DFT results

Si3H8(ads) → SiH3SiH2SiH2(ads) + H(ads) over O-precovered (12.3 per nm²) Ru/Si-terminated RuSi(110) of the CsCl type, 0.97 nm² of surface per periodic cell by optB88-vdW//rev-vdW-DF2 (remark: the same calculation in rev-vdW-DF2 missed its lab check on clean surfaces' barriers; the surface itself rearranges; the layer rearranges into a lower form than its reference; an adsorbed state may be short-lived; it may split as it lands; the layer has a lower arrangement that the search missed; counts from the reactant's rearranged layer; the search may have missed a lower arrangement of the layer; may include a further rebuilding of the surface) => activation barrier from the adsorbed reactant 0.79 eV
the reaction Al(CH3)2Cl* → Al(CH3)2* + Cl* on Al/Sc-terminated Al3Sc(111) precovered with 4.3 N(CH3)2 per nm², 1.16 nm² cell by rev-vdW-DF2 (remark: this method missed its lab check on clean surfaces' barriers; the surface itself rearranges; the layer rearranges into a higher form than its reference, and a lower one may exist; an adsorbed state may be short-lived; the barrier may be far too high, as the path may not begin at the reactant's lowest pose; a lower path, on which other bonds change too, may exist) => activation barrier from the adsorbed reactant 1.30 eV
bond-breaking step N2H4* → NH2NH* + hydrogen adatom on molybdenum (110) with a preadsorbed PF3 density of 3.6 nm⁻², 1.12 nm² of surface per periodic cell by r²SCAN+rVV10//rev-vdW-DF2 (remark: the same calculation in rev-vdW-DF2 missed its lab check on clean surfaces' barriers; the barrier may be too high, as the path starts above the reactants' lowest state) => activation barrier from the adsorbed reactant 0.97 eV, reverse activation barrier from the separately adsorbed products 1.93 eV, energy of the transition state less that on the clean surface, both relative to the gas -0.28 eV
the reaction BH2N(C(CH3)(NCH3))(CH3)* → BHN(C(CH3)(NCH3))(CH3)* + H* on Co(0001) by rev-vdW-DF2 (remark: this method missed its lab check; a lower, chelated state may have been missed) => activation barrier from the adsorbed reactant 0.28 eV
reaction SiCl4* → SiCl3* + Cl* on Si-terminated IrSi(011) (axes b < a < c) precovered with 3.8 PF3 per nm², 1.57 nm² of surface per periodic cell by RPBE//rev-vdW-DF2 (remark: the reactant is unbound in this method, so this means little) => activation barrier from the adsorbed reactant 2.39 eV
the reaction CO* → C* + O* on Al-terminated NiAl(100) by rev-vdW-DF2 (remark: this method missed its lab check) => activation barrier from the adsorbed reactant 0.45 eV, energy of the transition state relative to the gas-phase reactant -1.38 eV
bond-breaking step (CH3)2NNH2* → CH3N(CH2)NH2* + hydrogen adatom on ruthenium (0001) with a preadsorbed NH density of 9.8 nm⁻², 1.02 nm² of surface per periodic cell by RPBE//rev-vdW-DF2 (remark: the layer rearranges into a higher form than its reference, and a lower one may exist) => activation barrier from the adsorbed reactant 1.95 eV, energy of the transition state relative to the gas-phase reactant 1.97 eV
reaction Ir(C2H4)2(acac)* → Ir(C2H4)(acac)* + C2H4* on Ir(211) precovered with 2.2 B per nm², 1.82 nm² cell, acac: acetylacetonate by rev-vdW-DF2 (remark: this method missed its lab check on clean surfaces' barriers; it may split as it lands; DFT didn't follow the whole path) => activation barrier from the adsorbed reactant 0.24 eV